DFT results

m-ZrO2, substitutional technetium on the zirconium site, net spin 1 μB at charge +2 and 2 μB at charge +1
functional: DD-r2SCAN
remark: such values missed their lab check
vertical emission energy if radiative (electron capture at charge +2): 3.58 eV
vertical photoionization energy (electron release from charge +1): 5.58 eV

wurtzite GaN (P6_3mc), missing gallium atom complexed with substitutional oxygen on the nitrogen site, net spin 1 μB at charge +1 and 2 μB at charge 0
functional: HSE06
remark: the spin is unsure; may be a broken-symmetry spin state; such energies were too low in their lab check
vertical emission energy if radiative (electron capture at charge +1): 1.89 eV
vertical photoionization energy (electron release from charge 0): 2.97 eV
vertical emission energy if radiative (hole capture at charge 0): 0.24 eV
vertical photoionization energy (hole release from charge +1): 1.32 eV

cubic Y2O3 (Ia-3), substitutional titanium on the yttrium site, on the Y site with 6 O neighbours at a mean 2.28 Å, net spin 0 μB at charge +1 and 1 μB at charge 0
functional: r2SCAN
remark: the host also self-traps holes; such energies were too low in their lab check
vertical emission energy if radiative (hole capture at charge 0): 2.13 eV
vertical photoionization energy (hole release from charge +1): 4.36 eV

sinoite (Si2N2O), nitrogen-on-oxygen antisite defect, net spin 1 μB at charge 0 and 0 μB at charge -1
functional: r2SCAN
remark: such energies were too low in their lab check
vertical emission energy if radiative (electron capture at charge 0): 3.09 eV
vertical photoionization energy (electron release from charge -1): 5.06 eV
vertical emission energy if radiative (hole capture at charge -1): 0.57 eV
vertical photoionization energy (hole release from charge 0): 2.54 eV

beta-Si3N4, substitutional carbon on the silicon site, net spin 1 μB at charge +1 and 0 μB at charge 0
functional: DD-r2SCAN
remark: such values missed their lab check
vertical emission energy if radiative (electron capture at charge +1): 4.13 eV
vertical photoionization energy (hole release from charge +1): 2.82 eV

zinc blende GaP, substitutional rhenium on the gallium site, net spin 0 μB at charge 0 and 1 μB at charge -1
functional: DD-r2SCAN
remark: such values missed their lab check
vertical emission energy if radiative (electron capture at charge 0): 0.37 eV
vertical photoionization energy (electron release from charge -1): 0.71 eV
vertical emission energy if radiative (hole capture at charge -1): 1.65 eV
vertical photoionization energy (hole release from charge 0): 1.98 eV

α-quartz SiO2, fluorine interstitial complexed with substitutional hafnium on the silicon site, net spin 0 μB at charge +1 and 1 μB at charge 0, in a metastable form at charge 0
functional: HSE06
remark: it has rearranged away from the named sites; the same atoms are lower as another defect; such energies were too low in their lab check
vertical emission energy if radiative (electron capture at charge +1): 0.24 eV
vertical photoionization energy (hole release from charge +1): 7.58 eV

monoclinic HfO2 (P21/c), Si on Hf's site next to a vacancy of O, on the O site with 3 Hf neighbours at a mean 2.08 Å, net spin 0 μB at charge -2 and 1 μB at charge -3, in a metastable form at charge -3
functional: r2SCAN
remark: a lower electronic state was found; it has rearranged away from the named sites; one charge is never the lowest (negative U); the host also self-traps holes; such energies were too low in their lab check
vertical emission energy if radiative (hole capture at charge -3): 3.59 eV

rutile (TiO2), substitutional osmium on the titanium site, net spin 2 μB at charge +2 and 3 μB at charge +1
functional: HSE06
remark: depends on the cell's size; the host also self-traps holes; such energies were too low in their lab check
vertical emission energy if radiative (hole capture at charge +1): 0.49 eV
vertical photoionization energy (hole release from charge +2): 2.18 eV

sapphire (Al2O3), missing oxygen atom complexed with substitutional carbon on the oxygen site, net spin 1 μB at charge -1 and 0 μB at charge -2, in a metastable form at charge -2
functional: r2SCAN
remark: such energies were too low in their lab check
vertical emission energy if radiative (electron capture at charge -1): 1.04 eV
vertical photoionization energy (electron release from charge -2): 3.60 eV
vertical emission energy if radiative (hole capture at charge -2): 3.55 eV
vertical photoionization energy (hole release from charge -1): 6.11 eV

cubic GaAs, missing arsenic atom complexed with substitutional selenium on the arsenic site, net spin 1 μB at charge +1 and 0 μB at charge 0
functional: r2SCAN
remark: one charge is never the lowest (negative U); such energies were too low in their lab check
vertical emission energy if radiative (electron capture at charge +1): 0.46 eV
vertical photoionization energy (hole release from charge +1): 0.50 eV

HfZrO4 (Pc), W on Hf's site next to interstitial H, net spin 1 μB at charge +2 and 2 μB at charge +1, in a metastable form at charge +1
functional: r2SCAN
remark: the pair isn't bound at some charges; the host also self-traps holes; such energies were too low in their lab check
vertical emission energy if radiative (hole capture at charge +1): 1.77 eV
vertical photoionization energy (hole release from charge +2): 3.46 eV